ωB97M-V//r²SCAN+rVV10 gives the reaction Ru(EtCp)* + H2 → RuH(EtCp)* + H* (with that H on an atom that held the fragment) on amorphous HfO2 with 6.7 OH per nm², carrying the product of O-H* + Ru(EtCp)(dmpd) → O-Ru(EtCp)* + Hdmpd (1.19 nm² cell) (remark: not checked against measurements; one patch of a glass that a learned potential made; the reference surface relaxed to a lower form) a reaction energy (from the separated reactants to the adsorbed products, with the surface annealed) of 0.38 eV.

RPBE//r²SCAN+rVV10 gives the reaction O-H* + Ru(C6H6)(chd) → O-Ru(C6H6)(chd·H)* (Ru(C6H6)(chd) = (benzene)(1,3-cyclohexadiene)ruthenium) on TiN(111) capped by 1 ML O in the next-layer N positions, with one in three O bearing H (0.93 nm² cell) (remark: not checked against measurements) a reaction energy (from the separated reactants to the adsorbed products, with the surface annealed) of 1.40 eV.

rev-vdW-DF2//r²SCAN+rVV10 predicts that the reaction O-H* + Mo(C6H6)2 → O-Mo(C6H6)(C6H6·H)* on amorphous MoO3 with 4.1 × 10¹⁴ OH/cm² (model of Mo native oxide) (1.46 nm² cell) (remark: not checked against measurements; a structure isn't fully relaxed; one patch of a glass that a learned potential made) has a reaction energy (from the separated reactants to the adsorbed products) of -1.66 eV.

r²SCAN+rVV10 predicts that the reaction O-H* + Ni(dmap)2 → O-Ni(dmap)* + Hdmap (Ni(dmap)2 = bis(1-dimethylamino-2-propoxo)nickel) at a full inhibitor layer of (dimethylamino)trimethylsilane (bound by SiMe3(NMe2) + H* → SiC3H9* + C2H7N; 2.8 per nm²), less one molecule per cell, on a-SiO2 with an OH site density of 4.1 sites/nm² (1.45 nm² cell) (remark: not checked against measurements; one patch of a glass that a learned potential made; the slab has a lower form) has a reaction energy (from the separated reactants to the separated products) of 0.72 eV.

optB88-vdW//r²SCAN+rVV10 predicts that the reaction [C4H9O3P]H* + MoF6 → [C4H9O3P]MoF5* + HF at a full inhibitor layer of butylphosphonic acid (bound by BuPO3H2 → PC4H10O3* + ½ H2; 5.4 per nm²), less one molecule per cell, on W(110) (clean surface) (1.48 nm² cell) (remark: not checked against measurements; the reference layer relaxed to a lower form) has a reaction energy (from the separated reactants to the separated products) of -2.56 eV.

optB88-vdW//r²SCAN+rVV10 gives the reaction C4H9S* → C4H9* + S* at a full inhibitor layer of butanethiol (bound by BuSH → C4H9S* + ½ H2; 5.6 per nm²) on Cu(110) (clean surface) (1.08 nm² cell) (remark: r2SCAN+rVV10 missed its lab check on layers' densities and losses; a surface atom is also pulled from its site; other bonds change too; the products may lie far above their lowest places) a reaction energy (to the adsorbed products) of 0.34 eV.

RPBE//r²SCAN+rVV10 predicts that the reaction MoO2(acac)2 → MoO2(acac)* + acac* (MoO2(acac)2 = bis(acetylacetonato)dioxomolybdenum) on Ru(0001) (clean surface) (1.57 nm² cell) (remark: not checked against measurements) has a reaction energy (from the separated reactants to the adsorbed products) of -0.05 eV.

r²SCAN+rVV10 predicts that the reaction O-H* + MoF6 → O-MoF5* + HF (with that O pulled off the surface in the product's settled form) on amorphous InGaZnO4 with 6.9 OH per nm² (1.16 nm² cell) (remark: not checked against measurements; one patch of a glass that a learned potential made; other bonds change too; the slab has a lower form) has a reaction energy (from the separated reactants to the adsorbed products) of -1.56 eV, a reaction energy (from the separated reactants to the separated products) of -0.54 eV and a desorption energy of the gaseous product of 1.02 eV.